{"formula": "CoGe", "sg": "Pnma", "xc": "r2SCAN", "computed E_g^dir [eV]": 0.21}
{"formula": "Ta₃W₄GeSi₁₃(112)", "sg": "I4mm", "xc": "r2SCAN+rVV10", "E_surf [J m-2]": 2.68}
{"formula": "OsSi₂", "sg": "Cmce", "case": "temperature: 300", "xc": "Boltzmann equation in r2SCAN", "r²SCAN-calculated mean κ_ph at room temperature [W m-1 K-1]": 20.5, "300 K lattice thermal conductivity (LTC) in the lowest-κ direction from r2SCAN Boltzmann transport calculations [W m-1 K-1]": 19.38, "lattice thermal conductivity anisotropy ratio κ_max/κ_min at room temperature (BTE, r2SCAN)": 1.10, "average frequency-normalised phonon linewidth at room temperature (Boltzmann transport, r2SCAN) [%]": 0.51, "Wigner coherence term as a fraction of the total lattice thermal conductivity at room temperature (r2SCAN, Boltzmann transport) [%]": 1.88}
{"formula": "Zr₂CI₂", "sg": "P-3m1", "xc": "r2SCAN", "ratio of the second-largest to the largest principal plasma energy": 1, "solar absorptance of a flat surface [%]": 62, "daylight transmittance at a film thickness of 200 nm [%]": 3, "−Re(ε)/Im(ε) at a wavelength of 555 nm": 0.00, "reflectivity R(λ = 555 nm) [%]": 30, "ΔR between polarizations at 555 nm [points]": 6}
{"formula": "CaY2As", "sg": "R-3m", "xc": "a learned potential, on a structure that the potential relaxed and DFT didn't", "volume of the MLFF-optimized structure without DFT optimization [Å³ per atom]": 32.33, "E_f (MLIP energy and geometry, not DFT-relaxed) [eV/atom]": -0.744, "MLIP energy above competing phases (MLIP-relaxed structure, no DFT relaxation) [meV/atom]": 144}
{"formula": "CrMnSi₄", "sg": "P6₂22", "xc": "r2SCAN", "largest site-resolved magnetic moment [Bohr magnetons]": 1.55, "lowest energy among non-FM spin configurations, referenced to FM [meV per magnetic atom]": -30}
{"formula": "NaSbSe2", "sg": "Fd-3m", "xc": "r2SCAN+rVV10", "mass per unit volume [g/cc]": 4.97, "energy relative to the most stable decomposition products [meV/atom]": 27, "atomisation energy per atom [eV/atom]": 3.06, "lab value": "NaSbSe2 (β, NaCl type, high-temperature modification, Fm-3m): density = 4.68 g/cm³ (directly measured, not X-ray density)"}
{"formula": "Mg₂Zn₃Ti₅O₁₅", "sg": "Cc", "xc": "r2SCAN+U", "shear elastic modulus [GPa]": 86, "Young's modulus [GPa]": 224}
{"formula": "Sn₂SbTe₂", "sg": "Pmn2₁", "xc": "r2SCAN+rVV10", "net magnetic moment μ [μ_B/atom]": 0.00}
{"formula": "ZnBe₃Se₄", "sg": "P-43m", "case": "temperature: 300", "xc": "HSE06", "κ_L along c at room temperature (HSE06, phonon BTE) [W m-1 K-1]": 28.64}
{"formula": "Ge₁₅Si₃Se₂₈S₈", "sg": "P222", "case": "gap: own, wavelength: 589, thickness: 500", "xc": "r2SCAN with independent particles and HSEsol's gap, at long wavelengths", "zero-frequency IPA refractive index n(0)": 2.04, "long-wavelength birefringence in the independent-particle approximation": 0.134}
{"formula": "W₃O₈", "sg": "Pbam", "xc": "r2SCAN, from the optical spectrum", "ħω_p (Drude) [eV]": 3.20}
{"formula": "Cu₄Ge₉O₂₀", "sg": "I4₁/a", "xc": "r2SCAN+U", "net magnetic moment μ [μ_B/atom]": 0.00}
{"formula": "Pt₃Te₈", "sg": "R-3", "xc": "r2SCAN+rVV10", "minimum principal-axis plasma energy ħω_p,min [eV]": 3.59, "ratio of the second-largest to the largest principal plasma energy": 0.77}
{"formula": "HgZnBe₂S₄", "sg": "I-42m", "xc": "r2SCAN", "net magnetic moment μ [μ_B/atom]": 0.00}
{"formula": "Zr₅SnTe₂(112)", "sg": "I4/mcm", "xc": "r2SCAN+rVV10", "E_surf [J m-2]": 1.40}
{"formula": "Ca₃CdO₄", "sg": "Pm-3m", "xc": "r2SCAN, of the electrons alone, at long wavelengths", "birefringence δ": 0.000, "optical index n": 2.015}
{"formula": "Ti4VC5", "sg": "I4/m", "case": "spin-orbit: if heavy", "xc": "linear response in r2SCAN", "dimensionless e-ph coupling constant": 0.45}
{"formula": "CsAgP", "sg": "Cmce", "case": "temperature: 300, mass of: Ag, mass: 197.0", "xc": "Boltzmann equation in PET-MAD, on a structure that the potential relaxed and DFT didn't, with Ag's mass set to 197", "average lattice thermal conductivity at room temperature from the Boltzmann transport equation (machine-learned potential, mass of one element changed) [W m-1 K-1]": 0.94, "largest principal value of the MLIP-BTE lattice thermal conductivity tensor at room temperature after mass substitution on one element [W m-1 K-1]": 1.11, "smallest eigenvalue of κ_lat (MLIP, phonon BTE, T = 300 K, one element's mass altered) [W m-1 K-1]": 0.69, "κ_lat anisotropy (max/min) at room temperature from the phonon BTE using an ML potential, with mass substitution on one element": 1.61, "isotopically pure κ_lat at room temperature (orientational average, phonon BTE, machine-learned force field, mass substitution on one element) [W m-1 K-1]": 0.94, "MLIP-BTE average phonon linewidth normalized by frequency at room temperature with mass substitution on one element [%]": 2.33}
{"formula": "AuAsTe", "sg": "C2/c", "case": "temperature: 300, bands: hse06, carriers: holes, doping: 19", "xc": "strained cells' stresses (r2SCAN+rVV10)", "AMSET input longitudinal modulus [GPa]": 67}
{"formula": "Li₂MgSc₄Si₈O₂₄", "sg": "C2/m", "xc": "PBEsol", "B_0 [GPa]": 75}
{"formula": "RbTeO₃", "sg": "Cc", "xc": "r2SCAN", "net magnetic moment μ [μ_B/atom]": 0.00}
{"formula": "ordered Cd₀.₅Zn₀.₅S", "sg": "R3m", "xc": "rev-vdW-DF2", "ΔE_f [eV/atom]": -0.73}
{"formula": "MnSe(11-20)", "sg": "P6₃mc", "xc": "r2SCAN", "E_surf [J m-2]": 0.47}
{"formula": "Cs₂KSb(100)", "sg": "F-43m", "xc": "r2SCAN+rVV10", "E_surf [J m-2]": 0.37}
{"formula": "Pd₅Au₆Sb", "sg": "P4/mmm", "xc": "r2SCAN", "ΔE_f [eV/atom]": -0.18}
{"formula": "Cd₃Se₄", "sg": "C222", "xc": "r2SCAN+rVV10", "net magnetic moment μ [μ_B/atom]": 0.00}
{"formula": "FeGa", "sg": "P4/mmm", "xc": "phonons alone in PBEsol, with the spins held in order, at 300 K", "phonon contribution to the electrical resistivity at room temperature [μΩ·cm]": 47.07, "phonon-limited electron mean free path at room temperature [nm]": 5.0}
{"formula": "NaLi5Zn3Se3S3", "sg": "P31m", "xc": "r2SCAN", "d_h [pC/N]": 15.6, "minimum principal strain per unit electric field along the polar axis [pC/N]": -0.4, "maximum shear piezoelectric coefficient [pC/N]": 49.3, "largest squared coupling factor of the thickness-shear mode [%]": 20.4}
{"formula": "GaAlGeSiAs₂", "sg": "Pmn2₁", "xc": "Boltzmann equation in r2SCAN", "Wigner coherence term as a fraction of the total lattice thermal conductivity at room temperature (r2SCAN, Boltzmann transport) [%]": 0.30, "lattice thermal conductivity anisotropy ratio κ_max/κ_min at room temperature (BTE, r2SCAN)": 1.28, "300 K lattice thermal conductivity (LTC) in the lowest-κ direction from r2SCAN Boltzmann transport calculations [W m-1 K-1]": 35.13, "average frequency-normalised phonon linewidth at room temperature (Boltzmann transport, r2SCAN) [%]": 0.33, "r²SCAN-calculated mean κ_ph at room temperature [W m-1 K-1]": 38.7}
{"formula": "BeSi₂O₅", "sg": "Pnma", "xc": "r2SCAN", "mass per unit volume [g/cc]": 3.38, "energy relative to the most stable decomposition products [meV/atom]": 147, "atomisation energy per atom [eV/atom]": 6.29}
{"formula": "ordered Ta₂.₅Nb₀.₅Sn", "sg": "P-4m2", "xc": "r2SCAN", "net magnetic moment μ [μ_B/atom]": 0.00}